Q: What does r²SCAN give for Pd<sub>22</sub>Se<sub>3</sub> in C222?
A: The shear modulus μ is 27 GPa and the E-modulus is 74 GPa.

Q: What does r²SCAN give for Se2S in C2?
A: The shear modulus μ is 7 GPa and the E-modulus is 18 GPa.

Q: What does r²SCAN+rVV10 give for K2Sc6Te9 in P63/mcm?
A: The shear modulus μ is 20 GPa and the E-modulus is 49 GPa.

Task: estimate the r²SCAN+rVV10 result for La3BiN in P63/mmc.
Answer: shear modulus μ 28 GPa and E-modulus 74 GPa

Task: estimate the r²SCAN+U result for LiVO<sub>3</sub> (lithium metavanadate) in P2<sub>1</sub>/c.
Answer: shear modulus μ 23 GPa and E-modulus 59 GPa

Task: estimate the r²SCAN+U result for Ba<sub>2</sub>CaCrO<sub>6</sub> in P2<sub>1</sub>/m.
Answer: shear modulus μ 22 GPa and E-modulus 56 GPa

Task: estimate the r²SCAN result for Zr3Sn2N2 in R-3m.
Answer: shear modulus μ 87 GPa and E-modulus 216 GPa

Q: What does r²SCAN give for Fe<sub>2</sub>GaB<sub>2</sub> in I4<sub>1</sub>/amd?
A: The shear modulus μ is 110 GPa and the E-modulus is 285 GPa.

Task: estimate the r²SCAN result for Ni<sub>2</sub>SnGe in Pmmn.
Answer: shear modulus μ 40 GPa and E-modulus 110 GPa

Task: estimate the r²SCAN+rVV10 result for CaSc<sub>7</sub>In<sub>8</sub>Te<sub>16</sub> in P-1.
Answer: shear modulus μ 25 GPa and E-modulus 61 GPa

Q: What does r²SCAN+rVV10 give for Ga<sub>2</sub>SbP in I-42d?
A: The shear modulus μ is 45 GPa and the E-modulus is 112 GPa.

Task: estimate the r²SCAN result for Ta<sub>2</sub>NbB<sub>6</sub> in P-3m1.
Answer: shear modulus μ 233 GPa and E-modulus 550 GPa